Task: estimate the harmonic transition-state theory on rev-vdW-DF2 result for loss of a C atom from CCCC* to the Rh(211) surface, leaving CCC* + C* (remark: this method missed its lab check on barriers).
Answer: log₁₀ of the forward rate constant k_f (s⁻¹) at 200 °C 1.4, log₁₀ of the forward rate constant k_f (s⁻¹) at 300 °C 3.5, log₁₀ of the forward rate constant k_f (s⁻¹) at 400 °C 5.0 and log₁₀(k_−1/s⁻¹), reverse step, per site with θ = 1 for each reacting adsorbate, T = 300 °C 0.6

Task: estimate the HSE06 on r2SCAN+rVV10 geometries result for P42/nmc tetragonal Hf0.5Zr0.5O2, Be on 3.12% of cation sites, compensating O vacancies on 1.56% of O sites (coherent with the (001) plane of the polar phase at +2% biaxial strain, in its own most stable orientation, one SQS supercell (Zr16Hf15BeO63)) (remark: not checked against measurements; the tetragonal cell is distorted, and is tetragonal only on average).
Answer: computed band-gap energy (counting any defect levels) 5.71 eV

Q: What does r2SCAN+rVV10 give for the etch step (*NH)2(*O)SiF + HF(g) + NH3(g) → (*NH)(*O)SiF2 + *NH2 + NH3(g) (HF breaking the Si-N back bond, with NH3 as the proton's relay) on amorphous Si2N2O with NH2, OH and NH surface densities of 1.7, 3.4 and 3.4 nm⁻², respectively (on the Si atom starting with Si–F (1.59 Å), Si–O (1.64 Å) and Si–N (1.69, 1.71 Å) bonds, rupture of the 1.71 Å bond, 1.18 nm² per cell) (remark: this method missed its lab check on barriers; its edge-sharing tetrahedra may be unusually reactive; one patch of a glass that a learned potential made; one site of one small amorphous model; the surface is metastable, as it has a lower form)?
A: The ΔE‡ relative to the adsorbed reactants is 0.36 eV, the barrier height relative to the separated reactants is -0.95 eV, the reverse barrier from the adsorbed products is 0.82 eV and the effective activation energy E_a,eff (largest rise from any state to any subsequent state, desorption included) is 0.40 eV.

Q: What does ωB97X-D3(BJ) give for gaseous CH3CCl3 (name: 1,1,1-trichloroethane)?
A: The Hirshfeld fragment charge q(CH3) is 0.04 e, the partial charge (Hirshfeld) of the C not bound to any H is 0.03 e and the Hirshfeld charge per Cl atom is -0.02 e.